DFT results

We ran RPBE on r²SCAN geometries on one impact of a neutral 50 eV Ar atom on pristine (100) facet of TiN (incident along the normal, aimed at a point 0.1 Å from the highest Ti atom, on a line that passes 0.10 Å from Ti 0.2 Å below the top and 0.10 Å from N 2.2 Å below the top, slab at 0 K, at the moment of the greatest force on the projectile) (remark: not checked against measurements; one trajectory, not a mean) and found that its potential energy change ΔE_pot from the resting slab and far-off projectile is 30.84 eV.
We ran HSE06 on r²SCAN geometries on an In atom (neighbours O at 2.04, 2.11, 2.23 and 2.25 Å; H at 1.89 Å; nearest metal In at 3.08 Å; 1.89 Å from the defect) at interstitial H (charge -1; as H on metal; nearest metals In at 1.9 Å, In at 2.0 Å, In at 2.9 Å, Zn at 3.1 Å and Zn at 3.4 Å) in amorphous indium zinc oxide with an atomic In:Zn ratio of 5:1 (remark: such values missed their lab check, which had only other elements; a learned potential made the glass; usually not the lowest form at this charge) and found that its ¹¹⁵In quadrupolar coupling constant C_Q is 297 MHz and its EFG asymmetry parameter η is 0.53.
When a C atom (bonded to 3 C, and to W of the surface) of intact adsorbed (2,4-dimethylpentadienyl)(ethylcyclopentadienyl)ruthenium on clean (110) surface of tungsten (at a coverage of 0.88/nm²) is calculated with PBEsol ΔSCF on r²SCAN+rVV10 geometries (remark: its lab check passed, but had no case like this; partly dissociated, with a bond stretched by over 18%), the C 1s core-level binding energy relative to EF (calibrated against one experimental peak) is 284.31 eV.
We ran r²SCAN on an O atom (neighbours Ga at 1.88 Å (which has 5 O), In at 2.04 Å (5 O), In at 2.18 Å (4 O); 3.87 Å from the defect) at an O vacancy with one H 3.1 Å away (charge -1; as H on metal; the missing O was bonded to 1 In, 1 Ga and 2 Zn; the metals nearest to the vacant site are In at 1.7 Å, In at 2.1 Å, Zn at 2.2 Å, Ga at 2.7 Å and Zn at 3.2 Å) in amorphous In-Ga-Zn-O (In:Ga:Zn = 1:1:2) (remark: not checked against measurements; a learned potential made the glass; metals trap two of the electrons, and in HSE06 such forms are almost never as stable as charge +1; includes a lasting rearrangement of the glass; without the cell's charged background, about 0.2 eV higher per unit of positive charge; with the core hole its sign may differ) and found that its initial-state chemical shift of the O 1s binding energy from its mean in the defect-free film is -0.40 eV and its O 1s BE shift (initial state only, same atom, defective minus pristine) is -0.94 eV.